Computed values

[vdW-DF2] orthorhombic MgPt₄Ni₂Pd₂ (Imm2, No. 44) (remark: doubtful): mixing energy relative to MgPt₄Pd₄ and MgPt₄Ni₄ in the I4/mmm structure = 14.43 meV per atom